H transfer from adsorbed NH3 to adsorbed acac, giving Hacac* + NH2*, on Ru(10-11), Hacac: acetylacetone (enol), acac: acetylacetonate by rev-vdW-DF2 (remark: this method missed its lab check) → ΔE‡ from the separately adsorbed reactants 1.20 eV
the reaction Al(CH3)2* + MoOCl4* → Al(CH3)2Cl* + MoOCl3* on Mo(110) by optB88-vdW//rev-vdW-DF2 (remark: the same calculation in rev-vdW-DF2 missed its lab check; the path may rise further; only an estimate, as no saddle converged; further bonds break past the saddle) → ΔE‡ from the separately adsorbed reactants 0.30 eV